Calculated properties

## LaSn3(100) deposited on Y2MoO6(100)
r2SCAN+rVV10 results
shortest distance across: 2.30 Å
interface dipole: -0.70 eV

## Pt6Si5(001) deposited on CaMg2Sb2(0001)
r2SCAN+rVV10 results
shortest distance across: 2.58 Å
interface dipole: 2.02 eV

## TaC(100) deposited on Ga3PO7(11-20)
r2SCAN+rVV10 results
shortest distance across: 2.02 Å

## P6322 Ni3N(0001) on P63/mmc TlInS2(0001)
r2SCAN+rVV10 results
shortest distance across: 2.56 Å
interface dipole: 1.86 eV

## C2/m Sr2Ru3O10(100) on Pmc21 AlInN2(010) [wurtzite (10-10)]
r2SCAN+rVV10 results
shortest distance across: 2.21 Å
interface dipole: -1.30 eV

## Fm-3m Ir(100) on P42/mnm FeGa3(001)
r2SCAN+rVV10 results
shortest distance across: 2.46 Å
interface dipole: 1.37 eV

## HgIn(11-20) deposited on HoNiSb(110)
r2SCAN+rVV10 results
shortest distance across: 2.55 Å
interface dipole: 0.38 eV

## AuSn4(001) deposited on Sm2O2S(0001)
r2SCAN+rVV10 results
shortest distance across: 2.28 Å
interface dipole: 1.46 eV

## P4/mbm Ta3B2(111) on Pnma BaCO3(100)
r2SCAN+rVV10 results
shortest distance across: 2.04 Å
interface dipole: 1.35 eV

## AlB2(0001) deposited on YF3(010)
r2SCAN+rVV10 results
shortest distance across: 2.83 Å
interface dipole: 0.05 eV

## TiSi2(010) [Cmcm] deposited on SrO2(001)
r2SCAN+rVV10 results
shortest distance across: 1.67 Å
interface dipole: -1.40 eV

## Pm-3m YPt3(100) on F-43m ZnS(110)
r2SCAN+rVV10 results
shortest distance across: 2.30 Å
interface dipole: 0.43 eV

## Mo5Ge3(110) deposited on Si(111)
r2SCAN+rVV10 results
shortest distance across: 2.33 Å

## Zr5Ge3(0001) deposited on WS2(0001)
r2SCAN+rVV10 results
shortest distance across: 2.66 Å
interface dipole: -1.30 eV

## Nb3B2(100) deposited on Ca3SnO(110)
r2SCAN+rVV10 results
shortest distance across: 2.55 Å
interface dipole: 1.90 eV

## Fm-3m VN(100) on Pa-3 MgSe2(100)
r2SCAN+rVV10 results
shortest distance across: 2.60 Å
interface dipole: -0.31 eV

## Cd(0001) deposited on CaZn2P2(0001)
r2SCAN+rVV10 results
shortest distance across: 2.74 Å
interface dipole: -0.45 eV

## hexagonal La(0001) deposited on Ba3Nb2O8(0001)
r2SCAN+rVV10 results
shortest distance across: 2.30 Å

## Ca5P3O12F(11-20) deposited on Si(111)
r2SCAN+rVV10 results
shortest distance across: 1.74 Å

## Im-3m W(110) on F-43m GaSb(110)
r2SCAN+rVV10 results
shortest distance across: 2.56 Å
interface dipole: 1.02 eV

## TiAlN2(001) [rock salt (100)] deposited on InGaZnO4(11-20)
r2SCAN+rVV10 results
shortest distance across: 1.79 Å
interface dipole: -2.27 eV

## Fe3Al(110) deposited on MgTe2(110)
r2SCAN+rVV10 results
shortest distance across: 2.52 Å
interface dipole: 0.46 eV

## P-3m1 Sb2Te(0001) on R-3m RbLaS2(0001)
r2SCAN+rVV10 results
shortest distance across: 3.82 Å
interface dipole: 1.92 eV

## V2C(110) deposited on Te(10-10)
r2SCAN+rVV10 results
shortest distance across: 2.57 Å
interface dipole: -1.01 eV